DFT results

When a (100) slab of ordered Cd0.2Hg0.8Se (I-4m2, no. 119) (thickness t = 4.4 Å) is calculated with AM05 (remark: doubtful: it includes the strain energy of another functional's geometry), the surface energy is 0.18 J/m².
When a (10-11) slab of ilmenite NaSbO3 (R-3, no. 148) (thickness t = 9.0 Å) is calculated with PBE0@PBE, the ionization energy is 8.04 eV.